First-principles data

With PET-OMat-S (machine-learned potential), we obtain for tetragonal Al8CoFeTi2 (I4/mmm) an arithmetic mean of the Voigt and Reuss shear moduli of 64.60 GPa, a Young's modulus (Voigt–Reuss–Hill average) of 163.9 GPa, a C11 of 195.3 GPa, a C12 of 77.73 GPa, a C13 of 93.27 GPa and a C33 of 149.0 GPa.

With PBEsol, we obtain for cubic CuRuMo2 (Fm-3m) a volume of 14.1 Å3/atom.

With PBEsol, we obtain for tetragonal Sr2SH2 (I4/mmm) a volume of 18.2 Å3/atom.

Calculations on monoclinic B5N2PAs2 (Cm) with r2SCAN+SOC yield an effective mass of electrons of 0.47 mₑ.

With rMS-RPBEl, we obtain for hexagonal TaZrP (P-62m) a formation energy per atom of -0.91 eV atom⁻¹.

Calculations on CdN6 (C2) (at 5 GPa) with PBEsol yield a volume of 11.7 Å3/atom.

With r2SCAN+rVV10, we obtain for tetragonal MnRb2F5Br (I4mm) a volume of 18.5 Å3/atom.

With MACE-MPA-0 (machine-learned potential), we obtain for rhombohedral TaNa7O6 (R3) a formation energy per atom of -1.87 eV atom⁻¹.

Calculations on rhombohedral Ga5P2As2Sb (R3m) (under biaxial strain of +0.5% in the (10-10) plane) with r2SCAN yield a volume of 23.0 Å3/atom.

Calculations on cubic HfCd6O8 (Fm-3m) with r2SCAN+D3(BJ) yield a softest optical mode frequency at q = 0 (negative if unstable) of 57.39 cm⁻¹ and a birefringence (ne − no) of 0.000.

Calculations on monoclinic GaIn3Se3S (Cm) with HSE06+D3(BJ) yield a calculated bandgap energy of 1.35 eV.

With r2SCAN, we obtain for chalcopyrite InAgS2 (biaxially strained by -4.5% in the (001) plane, cell otherwise fixed) an energy relative to the unstrained structure of 44.22 meV per atom and an average in-plane stress (tensile positive) of -7.026 GPa.